At the PBEsol ΔSCF on r²SCAN+rVV10 geometries level, a surface Mo atom (bonded to 2 O and 10 Mo, and to C of the adsorbate; 1.0 Å below the adsorbate-free surface's top heavy atom; one of 2 alike) beside intact adsorbed CoCp(CO)2 on Mo(110) with one threefold-site O atom per two top-layer Mo atoms (2×1 periodicity) (coverage 0.89 × 10¹⁴ cm⁻²) (remark: its lab check passed, but had no case like this) shows a Mo 3d5/2 binding energy (referenced to the Fermi level, calibrated to one measured line) of 228.18 eV and a Mo 3d5/2 CLS relative to the substrate component of 0.29 eV.